First-principles data

compound; space group; theory; remark; result
trigonal Mg3AgZn8; P3m1, trigonal; DFT (r2SCAN); -; "NN Zn–Zn separation 2.50 Å; NN Ag–Zn separation 2.96 Å; NN Mg–Zn separation 2.96 Å"
NaBi5Nb4O18; Cm; DFT (r2SCAN); -; "occupation n_6s per Bi atom 1.8; bismuth 6s band centre (filled states only, valence band top at zero) -7.83 eV; occupation n_6p per Bi atom 1.3; bismuth 6p band centre (filled states only, valence band top at zero) -3.32 eV; occupation n_4d per Nb atom 2.5; niobium 4d band centre (filled states only, valence band top at zero) -3.69 eV"
triclinic RaGa2GeS6; P1, triclinic; DFT (r2SCAN); -; "electron density-of-states effective mass 2.9 mₑ; NC (300 K) 1.2e+20 cm^-3; ΔE to next CB 0.20 eV; hole effective mass mh* 1.8 mₑ; hole DOS effective mass 5.0 mₑ; effective DOS Nv (T = 300 K) 2.8e+20 cm^-3"
In5Ga2; P4/mbm; DFT (r2SCAN); -; "imaginary part of the dielectric constant due to interband transitions at 0.5 eV 246; imaginary part of the dielectric constant due to interband transitions at 0.75 eV 127; imaginary part of the dielectric constant due to interband transitions at 1 eV 90; imaginary part of the dielectric constant due to interband transitions at 1.25 eV 51; imaginary part of the dielectric constant due to interband transitions at 1.5 eV 33; imaginary part of the dielectric constant due to interband transitions at 2 eV 13"
tetragonal Pd5SbSe2; I4/mmm, tetragonal; r2SCAN+rVV10; -; absorptive part ε2 of the interband dielectric function averaged from 800 to 2500 nm 23
orthorhombic Rh5Ga2As; Pbam, orthorhombic; DFT (r2SCAN); -; "shear modulus μ 74.6 GPa; E-modulus 199 GPa; Poisson's ratio 0.34; calculated density 10.9 g/cm3; incompressibility K 199 GPa; elastic anisotropy index Aᵁ 0.46"
orthorhombic Sr3LaB24; Cmmm, orthorhombic; DFT (r2SCAN); -; "average Bader volume of Sr 16.6 Å3; average Bader volume of La 19.9 Å3; average Bader volume of B 9.2 Å3"
Y5Cu4Ag; P4/mmm; DFT (r2SCAN); -; DOS(EF) 0.54 per eV per atom
monoclinic Li2Mn2(SO4)3; C2/c, monoclinic; r2SCAN+U; -; volume per atom 12.1 Å3/atom
cubic Zr2Co6C; Fm-3m, cubic; DFT (r2SCAN); -; "NN Co–C separation 1.90 Å; NN Zr–Co separation 2.64 Å"
YFeCoB2; I-4m2; DFT (r2SCAN); -; "imaginary part of the dielectric constant due to interband transitions at 0.5 eV 90; imaginary part of the dielectric constant due to interband transitions at 0.75 eV 31; imaginary part of the dielectric constant due to interband transitions at 1 eV 19; imaginary part of the dielectric constant due to interband transitions at 1.25 eV 20; imaginary part of the dielectric constant due to interband transitions at 1.5 eV 20; imaginary part of the dielectric constant due to interband transitions at 2 eV 14"
monoclinic C2H2BNF4; P21, monoclinic; r2SCAN+rVV10; elastically unstable; calculated density 1.99 g/cm3